Calculated properties

With rev-vdW-DF2, we obtain for the CH$_3$N(CH)CH$_2$/Pt(111) adsorption system a shortest bond from adsorbate C to surface Pt of 1.93 Å and a longest C-N bond length within the adsorbate of 1.48 Å.